Simulation summary

formula, symmetry, case, method, remark, result
wurtzite GaN, P63mc, "P on N's site next to interstitial N, charge -1, C1 symmetry, local vibrational mode: the 2nd highest of 3 found about its light atoms, in a phonon gap", RPBE at r²SCAN's lattice, "its lab check passed, but had no case like this", harmonic frequency 387 cm⁻¹
"zinc-blende ZnS(110) slab bearing two intact H2S, one SH and one H for every three surface Zn atoms", -, "band of the wag of SH2 bonded to Zn (mixed with the rock of SH2 bonded to Zn; the higher in wavenumber of 2 such; one mode per cell) at the reacting site before the step S-H* + SiMe3(NMe2) → S-SiMe3* + HNMe2, cell area 1.2 nm²", DFT (PBEsol), -, harmonic vibrational frequency 653 cm⁻¹
zinc selenide, -, "N(Se)–V(Se) complex, charge +1, Cs symmetry, local vibrational mode: the 3rd highest of 4, mainly a stretch of Zn-N", PBEsol at r²SCAN's lattice, the structure may be metastable in r2SCAN, harmonic wavenumber for a supercell of 64 lattice sites with single-k-point sampling 487 cm⁻¹
bixbyite indium oxide, "Ia-3, cubic", "Si(In)–O(i) complex, charge -1, C1 symmetry, local vibrational mode: the 2nd highest of 6 found about its light atoms, mainly a stretch of O-Si", HSE06 at r²SCAN's lattice, "its lab check passed, but had no case like this; further local modes may be missing", harmonic frequency 919 cm⁻¹
H-terminated Si(110) (apart from the reaction site), -, "band of the Si-H stretch of SiH3 bonded to Si (the lower in wavenumber of 2 such; 2 modes per cell) at the reacting site after the step SiH3CH3(g) → SiH3* + CH3* (at two bonded surface atoms (bare Si and bare Si)), cell area 1.3 nm²", r²SCAN+rVV10, the product may have lower forms, "intensity-weighted mean harmonic frequency 2199 cm⁻¹; Morse-estimated fundamental ν01 2122 cm⁻¹; harmonic freq. (deuterated, H → D) 1581 cm⁻¹"
gallium arsenide, -, "S(As)–Si(Ga) complex, charge 0, C3v symmetry, local vibrational mode: the 3rd highest of 3", HSE06 at r²SCAN's lattice, may lie within the host's longitudinal optical band, harmonic wavenumber for a supercell of 64 lattice sites with single-k-point sampling 307 cm⁻¹
hydroxylated (101) face of α-cristobalite SiO2 with 4.9 OH nm⁻² present as single silanols, -, "band of the umbrella of CH3 bonded to C (6 modes per cell) at the reacting site after the step O-H* + Hf(OiPr)4 → O-Hf(OiPr)3* + iPrOH, cell area 1.6 nm²", DFT (PBEsol), such values missed their lab check in r2SCAN+rVV10; another conformer than in r2SCAN+rVV10; the product may have lower forms, intensity-weighted mean harmonic frequency 1330 cm⁻¹
AlN(10-10) slab with a single H adsorbed on every top-layer N and a single NH2 on every top-layer Al, -, "band of the symmetric N-H stretch of weakly hydrogen-bonded NH2 bonded to Hf (one mode per cell) at the reacting site before the step N-H* + N-Hf(NH2)3* → (N)2Hf(NH2)2* + NH3 (earlier: HfCl4 binds at N-H and loses Cl as HCl, then NH3 replaces the grafted group's Cl with NH2, releasing HCl (three times)), cell area 0.9 nm²", DFT (PBEsol), another conformer than in r2SCAN+rVV10, harmonic vibrational frequency 3328 cm⁻¹